Computed values

tetragonal Mn₄BaLi₂N₄ (I4/mmm) by r2SCAN → calculated band gap 0.31 eV